DFT results

[DFT-r2SCAN] monoclinic Mo4Ta4W3 (space group C2/m), (110) facet, slab thickness = 4.4 Å: surface energy γ = 3.11 J m⁻²
[DFT-HSE06] cubic Co2CuNb (space group Fm-3m), (110) facet, slab thickness = 6.1 Å (remark: doubtful: it includes the strain energy of another functional's geometry): surface energy γ = 2.79 J m⁻²
[DFT-PBEsol] rhombohedral BaGaPd2 (space group R-3m), (10-10) facet, slab thickness = 7.6 Å: surface energy γ = 1.12 J m⁻²
[DFT-PBEsol] monoclinic Pb3Se4Sn (space group C2/m), (010) facet, slab thickness = 8.6 Å: surface energy γ = 0.34 J m⁻²